Simulation summary

ZrAgGa2 (P4/mmm), under 6 GPa pressure by rev-vdW-DF2 → mean atomic volume 16.7 Å^3/atom
Nb2VRh (P4/mmm) by rSCAN → mean density of states in a window of roughly ±0.2 eV centred on EF 0.846 states/eV per atom, mean magnitude of the group velocity on the Fermi surface 3.027 10⁵ m/s
ScGa3Al4N8 (P3m1) by r2SCAN meta-GGA → electron band mass 1.04 m_e
NiO2 (P63mc), +1.5% biaxial strain parallel to (0001) by HSE06+D3 → computed band gap Eg 2.47 eV